Computed values

[HSE06] Y2Ir2Li in Immm: formation enthalpy = -0.74 eV per atom
[HSE06] InGa3Al2P6 in Cm: formation enthalpy = -0.54 eV per atom
[PET-OMAD-S+D3(BJ) (machine-learned potential)] Zn2Be3Te5 in I-4m2: formation enthalpy = -0.29 eV per atom
[PBEsol] Cs2Sb2OTe3 in P1: formation enthalpy = -0.71 eV per atom
[PBEsol+D3(BJ)] CaSnS3 in Pnma (remark: doubtful: it includes the strain energy of another functional's geometry): formation enthalpy = -1.22 eV per atom
[r2SCAN] LiCuInAlTe4 in I-4: formation enthalpy = -0.60 eV per atom
[LDA] AlB4N5 in I-4m2 (remark: doubtful: it includes the strain energy of another functional's geometry): formation enthalpy = -1.68 eV per atom
[GAM] AgCuAl2 in Pmmm: formation enthalpy = 0.00 eV per atom
[RPA@r2SCAN] TiCr3 in Immm: formation enthalpy = 0.03 eV per atom
[r2SCAN+rVV10] MoVS4 in P-6m2: formation enthalpy = -1.10 eV per atom
[SevenNet-l3i5 (machine-learned potential)] TaAuAl in P63/mmc: formation enthalpy = -0.28 eV per atom
[r2SCAN] K2Na2HgAs2 in R-3m: formation enthalpy = -0.52 eV per atom
[PBEsol] Zr2Al in I4/mcm: formation enthalpy = -0.32 eV per atom
[r2SCAN] Pt2CuIn in I4/mmm: formation enthalpy = -0.44 eV per atom
[HSE06] AlSnCu in Ima2: formation enthalpy = 0.01 eV per atom
[HSE06] MgSb2 in Immm: formation enthalpy = -0.14 eV per atom